WFeB (Fmmm); PET-OMat-S (machine-learned potential); E$_{f}$ -0.11 eV atom⁻¹
Cu$_{2}$AlGaO$_{4}$ (P-3m1); DFT-PBE; E$_{f}$ -1.66 eV atom⁻¹